* Ca$_4$Cr$_7$O$_{16}$ (space group Fmm2): r²SCAN magnetic moment per atom 0.00 Bohr magnetons per atom
* TaSi (space group P63/mmc), at 1.5 GPa: optB88-vdW (remark: doubtful) mean magnitude of the group velocity on the Fermi surface 3.743 10⁵ m/s
* CuAu-I ordered InGaAs2 (space group P-4m2): MACE-MPA-0 (machine-learned potential) Hill-averaged shear modulus G$_H$ 24.60 GPa, VRH-averaged elastic modulus E 64.32 GPa, elastic modulus C$_{11}$ 93.86 GPa, elastic modulus C$_{12}$ 23.28 GPa, elastic modulus C$_{13}$ 47.08 GPa, elastic modulus C$_{33}$ 79.25 GPa
* ordered W$_{0.75}$Mo$_{0.25}$SeTe (space group Pmm2), +1.5% biaxial strain in the (010) plane: PBE+D3(BJ) average volume per atom 22.7 A^3/atom
* SiC (space group P63/mmc): rev-vdW-DF2 lowest zone-center optical phonon frequency (negative if imaginary) 35.18 cm^-1
* Mg$_4$As$_2$O$_9$ (space group P$\bar{3}$c1), -1.2% biaxial strain in the (0001) plane: HSE06+D3(BJ) theoretical bandgap energy 5.08 eV
* Zr3Ag3In2 (space group Pmm2): PBEsol electronic DOS in a window of about ±0.2 eV centered on the Fermi energy 0.814 states/eV per atom
* ordered Zr$_{0.75}$Hf$_{0.25}$O$_2$ (space group P$\bar{4}$m2), -2% biaxial strain in the (001) plane: HSE06@PBE theoretical bandgap energy 6.28 eV
* GeHfO$_4$ (space group P6$_3$mc): PBEsol (remark: without LO-TO splitting) highest phonon wavenumber at q = 0 (without LO–TO splitting) 1011 cm^-1
* Sn$_3$ZnO$_4$ (space group Pmm2), +1% biaxial strain in the (001) plane: PBE+D3(BJ) lattice parameter along the a axis 3.850 Å, b 7.844 Å, lattice parameter c 4.663 Å, calculated density 5.725 g/cm3, average nearest-neighbor distance 2.129 Å, shortest O–X distance (X in the first shell) 2.005 Å
* GeSiN$_2$O (space group P2$_1$), -1% uniaxial strain along [010]: PBEsol lattice parameter along the a axis 5.398 Å, b 4.951 Å, lattice parameter c 5.412 Å, calculated density 3.721 g/cm3, average nearest-neighbor distance 1.706 Å, shortest O–X distance (X in the first shell) 1.644 Å
* ordered AlP$_{0.5}$As$_{0.25}$Sb$_{0.25}$ (space group Pmm2), -3% biaxial strain in the (010) plane: HSE06 theoretical direct gap E$_g$,dir 0.745 eV
* HgZn3S3Se (space group P3m1): MACE-MPA-0 (machine-learned potential) elastic modulus C$_{44}$ 21.58 GPa
* In$_3$Ga$_2$NSb$_4$ (space group R3m): PET-OMAD-S (machine-learned potential) B$_0$ 49 GPa
* CoNiSi$_2$ (space group Pmm2): PBE electronic DOS in a window of about ±0.2 eV centered on the Fermi energy 0.367 states/eV per atom, mean magnitude of the group velocity on the Fermi surface 3.970 10⁵ m/s, degree of spin polarisation around E$_F$ -25.69 %, maximum site-projected spin moment 0.341 μ_B
* B20 NiSi: PBE lattice parameter along the a axis 4.518 Å, calculated density 6.249 g/cm3, average nearest-neighbor distance 2.365 Å; vs measured: NiSi (B31 (MnP type), Pnma): density = 5.86 g/cm³